TaVC2 in P-6m2; DFT (PBEsol); minimum optical phonon frequency ω_min at the Γ point (imaginary modes negative) 253.1 1/cm
ScGaAl2N4 in P-42m, +2.4% biaxial strain in the (001) plane; MACE-MPA-0 (machine-learned potential); minimum optical phonon frequency ω_min at the Γ point (imaginary modes negative) 186.6 1/cm
ZrN in P63/mmc; PET-OMat-S (machine-learned potential); minimum optical phonon frequency ω_min at the Γ point (imaginary modes negative) 167.1 1/cm
KO3Br in R3m, +1.2% biaxial strain in the (0001) plane; DFT (PBEsol); minimum optical phonon frequency ω_min at the Γ point (imaginary modes negative) 94.88 1/cm